DFT results

Within DFT (PBEsol), Ba2FeTaO6 (barium iron tantalate) (P4/mmm) is found to have a lattice constant a of 3.980 Å, a lattice constant c of 8.278 Å, a density of 7.690 g/cm³, a mean distance to the nearest neighbour of 2.132 Å, a shortest distance from Ta to its first shell of neighbours of 1.968 Å and a longest distance from Ta to its first shell of neighbours of 1.990 Å.